Calculated properties

[rev-vdW-DF2//r2SCAN+rVV10] hydrogen-terminated GaN(000-1) surface, neutral Si atom on Ga's site, H on three top atoms in four, 1.05 nm² cell (remark: r2SCAN+rVV10 missed its lab check; the polar slab has an unscreened field): segregation energy from the sixth to the fourth atomic layer, negative if favourable = -0.03 eV
[RPBE//r2SCAN+rVV10] (000-1)-oriented 4H-SiC with its surface capped by H atoms, neutral As atom on Si's site, 0.98 nm² cell (remark: r2SCAN+rVV10 missed its lab check; a state is metallic, and so sensitive to the k-mesh): segregation energy from the sixth atomic layer to the fourth atomic layer (negative if favourable) = 0.06 eV
[rev-vdW-DF2//r2SCAN+rVV10] clean GaAs(001)-(2×4)β2, neutral Si atom on Ga's site, 2.55 nm² cell (remark: r2SCAN+rVV10 missed its lab check; includes a rearrangement of the surface; the reference has a trapped carrier, so it depends on that one's depth): segregation energy from the sixth to the fourth atomic layer, negative if favourable = -0.19 eV